Calculated properties

We ran r2SCAN on silicon in Fd-3m, #227 (in compression along [111], other stresses relaxed) (remark: on a coarse k-mesh that may miss the band edges) and found that its band gap at the r2SCAN maximum stress is 0.00 eV.

We ran r2SCAN on an ordered alloy with phosphorus at a site fraction x = 1/8 on the nitrogen sublattice of aluminum nitride in P6_3mc, #186 (wurtzite structure, neutral Al8N7P cell of symmetry P3m1, in tension along [0001], other stresses relaxed) (remark: on a k-mesh that may miss the band edges) and found that its calculated band gap at 0% tensile strain (highest occupied to lowest unoccupied level, zero if the solute adds carriers) is 3.04 eV, its calculated band gap at 1% tensile strain (highest occupied to lowest unoccupied level, zero if the solute adds carriers) is 2.96 eV, its calculated band gap at 2.5% tensile strain (highest occupied to lowest unoccupied level, zero if the solute adds carriers) is 2.84 eV, its calculated band gap at 5% tensile strain (highest occupied to lowest unoccupied level, zero if the solute adds carriers) is 2.62 eV, its calculated band gap at 7.5% tensile strain (highest occupied to lowest unoccupied level, zero if the solute adds carriers) is 2.35 eV and its calculated band gap at 10% tensile strain (highest occupied to lowest unoccupied level, zero if the solute adds carriers) is 2.06 eV.